Computed values

Al1 N1 O2 Zn2 (Cmc2<sub>1</sub>, #36), point defect N<sub>O</sub>
functional: r2SCAN with HSE06 band edges
unpaired electron count at charge +1: 2
unpaired electron count at charge 0: 1
unpaired electron count at charge -1: 0.00